clean α-Al2O3(0001) surface, reaction MoF6 → MoF5* + F* (dissociative adsorption), in-plane supercell area 1.37 nm²
functional: r²SCAN+rVV10
remark: not checked against measurements
ΔE_rxn from the separated reactants to the product, at the most favourable site found: -3.82 eV

CuAu-ordered GaAlAs2 in P-4m2, Se on As's site, an ordered alloy
functional: DD-RSH-CAM
nearest-neighbor Se-Al distance (charge state -1): 2.44 Å
off-center displacement of Se (charge state -1): 0.08 Å

CH2CH(ads) on the mixed Mo–Si termination of tetragonal MoSi2(110)
functional: rev-vdW-DF2
Bader charge on the adsorbate (net): -1.03 e
adsorption-induced work function change at a coverage of one adsorbate per 1.25 nm²: -0.08 eV
wavenumber of the stiffest harmonic adsorbate mode: 3048 cm⁻¹

wurtzite Al0.67Sc0.33N containing 8.33 at.% boron relative to total cations, (0001) film, biaxial strain ε = 0%, one Al28Sc16B4N48 quasirandom cell, lowest-lying unconstrained +P to −P path found, 48 f.u.
functional: r²SCAN+rVV10
transition-state cell volume normalized per cation site: 22.68 Å^3
c/a ratio at the saddle point: 1.533
calculated electronic band gap (at the transition state): 2.8 eV

amorphous SiO2 with a surface Si-CH3 density of 4.1 nm⁻², C atom (in a molecule with no bond to the surface; bonded to 2 C and S) of intact adsorbed PhSH, adsorbed at an areal density of 0.69/nm²
functional: r²SCAN+rVV10
remark: one small patch, and a learned potential made the glass
C–C bond length: 1.40 Å
C-S bond distance: 1.76 Å
z coordinate relative to the highest non-hydrogen atom of the slab without adsorbate: -0.1 Å

amorphous SiC:H dielectric whose H atomic fraction is 42% (represented by Si40C44H60), reaction Si-C + H2O → Si-OH + H-C of one molecule with one Si-C bond, at a representative 1.9 Å Si–C bond, with the attacked Si coordinated by 4 C, and the leaving C by 2 H and 2 Si at 106°, 108° and 109° to that bond
functional: rev-vdW-DF2 on r²SCAN+rVV10 geometries
remark: barely checked against measurements; the glass is a bond-switching model; probably about 0.2 eV too low, to judge by coupled cluster on molecules
TS energy (relative to the isolated molecule and bare glass): 2.74 eV
energy barrier relative to the most stable pre-reaction complex at the bond: 2.90 eV

clean silicon (100) with p(2×2) buckled dimers versus amorphous HfO2 with OH groups at a density of 6.7 nm⁻², initial uptake of SnCl4 with no inhibitor, precursor gas at 10 Pa
functional: transition-state theory on rev-vdW-DF2//r²SCAN+rVV10 (no better than guessing on published processes)
remark: this method missed its lab check on sticking probabilities; first steps on ideal surfaces, not a film's selectivity; one patch of a glass that a learned potential made; this approach missed its lab check on selectivity; uptake on HfO2 may be too high; uptake on bare Si may be too high
rate of uptake on bare silicon normalised to that on HfO2 (log10 of the ratio, 250 °C): 0.9

In-Ga-Zn oxide (amorphous, 1:4:1 metal atomic ratio), Ga atom (neighbours O at 1.91, 1.94, 1.94, 1.94 and 2.03 Å; nearest metal Ga at 2.87 Å; 2.43 Å from the defect) at an O vacancy (charge +1; the missing O was bonded to 2 Ga; nearest metals Ga at 1.9 Å, Ga at 2.4 Å, Zn at 2.7 Å, Ga at 2.9 Å and Zn at 3.0 Å)
functional: LAK on r²SCAN geometries
remark: not checked against measurements; a learned potential made the glass; the isotropic part lacks core polarization; this form is never the stable one in HSE06
isotropic ⁶⁹Ga hyperfine interaction A_iso: 52.1 MHz
⁶⁹Ga hyperfine tensor principal component with the smallest absolute value: 46.3 MHz
principal ⁶⁹Ga hyperfine coupling constant of intermediate magnitude: 46.4 MHz
largest-magnitude ⁶⁹Ga A-tensor principal component: 63.6 MHz